MACE-MPA-0 (machine-learned potential) gives CsK2HSe2O8 (space group Cm, no. 8) a highest phonon frequency at q = 0 for the cell used in the calculation of 1990 cm⁻¹.
PBEsol gives Rb2CuAgHfTe4 (space group C222, no. 21) a mh* (harmonic average over directions) of 0.685 mₑ, a G_VRH of 13.08 GPa, a polycrystalline Young's modulus (Hill) of 33.06 GPa, a highest phonon frequency at q = 0 for the cell used in the calculation of 199.6 cm⁻¹, a mixing enthalpy with respect to C222 Rb2Cu2HfTe4 and C222 Rb2Ag2HfTe4 of -1.702 meV per atom and a ν (Hill average) of 0.264.